Calculated properties

When a surface O atom (bonded to 2 Zn, and to Ta of the adsorbate; 1.4 Å below the adsorbate-free surface's top heavy atom) beside reacted TaCl5 (split into Cl4Ta (on F, O and Zn) and Cl (on Zn)) on fluorinated wurtzite ZnO(10-10), with 11.9 F per nm² (coverage 0.75 per nm²) is calculated with r2SCAN+rVV10 (remark: the surface is metastable, as it has a lower form; other products may be lower), the distance from O to its nearest bonded Zn neighbour is 2.01 Å, the distance from O to its farthest bonded Zn neighbor is 2.05 Å and the interatomic distance of the O-Ta bond (substrate to adsorbate) is 1.87 Å.